Task: estimate the HSE06 result for triclinic cupric tungstate.
Answer: net magnetic moment μ 0.17 μB per atom

Task: estimate the r2SCAN result for BaCuSbTe3 [P21/m].
Answer: electron band mass 0.23 m_0